We ran DFT (r2SCAN) on a CaHf/amorphous HfO2 gate stack (remark: a learned potential made the glass) and found that its work function of the parted electrode is 2.923 eV and its unrelaxed work of separation is 3.174 J/m².
We ran DFT (r2SCAN) on largely disordered RuSc on amorphous HfSiO4 with 7 O/nm² between them (remark: a learned potential made the glass) and found that its work function of the parted electrode is 3.158 eV.
When Tl3Ti on amorphous Al2O3 is calculated with DFT (r2SCAN) (remark: a learned potential made the glass), the work function of the parted electrode is 3.554 eV and the unrelaxed work of separation is 0.657 J/m².
We ran DFT (r2SCAN) on a crystalline W3TiN4/amorphous Al2O3 gate stack, with 2 interfacial O atoms per nm² (remark: a learned potential made the glass) and found that its work function of the parted electrode is 4.686 eV and its unrelaxed work of separation is 2.648 J/m².
When a crystalline RuTi/amorphous HfSiO4 gate stack, with 4.5 interfacial O atoms per nm² is calculated with DFT (r2SCAN) (remark: a learned potential made the glass), the work function of the parted electrode is 4.225 eV and the unrelaxed work of separation is 2.416 J/m².
We ran DFT (r2SCAN) on a Ta3Nb/amorphous ZrO2 gate stack (remark: a learned potential made the glass) and found that its work function of the parted electrode is 3.968 eV and its unrelaxed work of separation is 3.547 J/m².
We ran DFT (r2SCAN) on a W3Bi/amorphous HfO2 gate stack (remark: a learned potential made the glass) and found that its work function of the parted electrode is 4.080 eV and its unrelaxed work of separation is 0.374 J/m².
When a crystalline NbTaC2/amorphous Al2O3 gate stack is calculated with DFT (r2SCAN) (remark: a learned potential made the glass), the work function of the parted electrode is 3.670 eV and the unrelaxed work of separation is 1.370 J/m².
We ran DFT (r2SCAN) on a Hf3Zr/amorphous ZrO2 gate stack (remark: a learned potential made the glass) and found that its work function of the parted electrode is 3.570 eV and its unrelaxed work of separation is 4.343 J/m².
When Sn3Al on amorphous ZrO2 is calculated with DFT (r2SCAN) (remark: a learned potential made the glass), the work function of the parted electrode is 4.163 eV and the unrelaxed work of separation is 1.166 J/m².
When a Nb3Cu/amorphous Al2O3 gate stack is calculated with DFT (r2SCAN) (remark: a learned potential made the glass), the work function of the parted electrode is 3.962 eV and the unrelaxed work of separation is 2.092 J/m².
We ran DFT (r2SCAN) on a crystalline HfAlN2/amorphous ZrO2 gate stack, with 4.5 interfacial O atoms per nm² (remark: a learned potential made the glass) and found that its work function of the parted electrode is 5.241 eV.
When a crystalline Ti3Ir/amorphous Al2O3 gate stack, with 2 interfacial O atoms per nm² is calculated with DFT (r2SCAN) (remark: a learned potential made the glass), the work function of the parted electrode is 4.114 eV and the unrelaxed work of separation is 3.561 J/m².
When largely disordered BePt on amorphous HfO2 with 7 O/nm² between them is calculated with DFT (r2SCAN) (remark: a learned potential made the glass), the work function of the parted electrode is 5.246 eV.
When a crystalline NbTiN2/amorphous ZrO2 gate stack is calculated with DFT (r2SCAN) (remark: a learned potential made the glass), the work function of the parted electrode is 2.783 eV and the unrelaxed work of separation is 1.969 J/m².
We ran DFT (r2SCAN) on crystalline MoTaN2 on amorphous HfO2 with 7 O/nm² between them (remark: a learned potential made the glass) and found that its work function of the parted electrode is 6.613 eV.
We ran DFT (r2SCAN) on a largely disordered AlBa/amorphous HfO2 gate stack (remark: a learned potential made the glass) and found that its work function of the parted electrode is 2.384 eV and its unrelaxed work of separation is 2.329 J/m².
We ran DFT (r2SCAN) on a crystalline W3Zr/amorphous Al2O3 gate stack, with 2 interfacial O atoms per nm² (remark: a learned potential made the glass) and found that its work function of the parted electrode is 4.452 eV and its unrelaxed work of separation is 3.187 J/m².
When Zr3Lu on amorphous HfO2 is calculated with DFT (r2SCAN) (remark: a learned potential made the glass), the work function of the parted electrode is 3.182 eV and the unrelaxed work of separation is 4.075 J/m².
When Ba3Ti on amorphous Al2O3 is calculated with DFT (r2SCAN) (remark: a learned potential made the glass), the work function of the parted electrode is 2.289 eV.
When a crystalline Ni3Al/amorphous ZrO2 gate stack, with 4.5 interfacial O atoms per nm² is calculated with DFT (r2SCAN) (remark: a learned potential made the glass), the work function of the parted electrode is 5.256 eV and the unrelaxed work of separation is 2.866 J/m².
When a largely disordered AuBa/amorphous ZrO2 gate stack, with 7 interfacial O atoms per nm² is calculated with DFT (r2SCAN) (remark: a learned potential made the glass), the work function of the parted electrode is 2.797 eV.
When a Ti3Ca/amorphous HfO2 gate stack is calculated with DFT (r2SCAN) (remark: a learned potential made the glass), the work function of the parted electrode is 2.990 eV and the unrelaxed work of separation is 3.495 J/m².
When a largely disordered Pt3Zr/amorphous ZrO2 gate stack, with 2 interfacial O atoms per nm² is calculated with DFT (r2SCAN) (remark: a learned potential made the glass), the work function of the parted electrode is 4.510 eV and the unrelaxed work of separation is 4.442 J/m².
We ran DFT (r2SCAN) on an Ir3Zn/amorphous HfSiO4 gate stack (remark: a learned potential made the glass) and found that its work function of the parted electrode is 4.467 eV and its unrelaxed work of separation is 0.880 J/m².
When crystalline TaWN2 on amorphous HfO2 is calculated with DFT (r2SCAN) (remark: a learned potential made the glass), the work function of the parted electrode is 4.657 eV and the unrelaxed work of separation is 1.973 J/m².
When crystalline Ni on amorphous ZrO2 with 7 O/nm² between them is calculated with DFT (r2SCAN) (remark: a learned potential made the glass), the work function of the parted electrode is 6.452 eV and the unrelaxed work of separation is 2.374 J/m².
We ran DFT (r2SCAN) on Ni3Cu on amorphous ZrO2 (remark: a learned potential made the glass) and found that its work function of the parted electrode is 4.335 eV and its unrelaxed work of separation is 1.746 J/m².
We ran DFT (r2SCAN) on a largely disordered IrZr/amorphous ZrO2 gate stack, with 2 interfacial O atoms per nm² (remark: a learned potential made the glass) and found that its work function of the parted electrode is 3.856 eV and its unrelaxed work of separation is 4.740 J/m².
We ran DFT (r2SCAN) on a largely disordered PdZr/amorphous HfO2 gate stack (remark: a learned potential made the glass) and found that its work function of the parted electrode is 3.592 eV and its unrelaxed work of separation is 3.740 J/m².
We ran DFT (r2SCAN) on a largely disordered BeHf/amorphous Al2O3 gate stack (remark: a learned potential made the glass) and found that its work function of the parted electrode is 3.537 eV and its unrelaxed work of separation is 4.110 J/m².
We ran DFT (r2SCAN) on AuNi on amorphous HfO2 (remark: a learned potential made the glass) and found that its work function of the parted electrode is 4.837 eV and its unrelaxed work of separation is 1.044 J/m².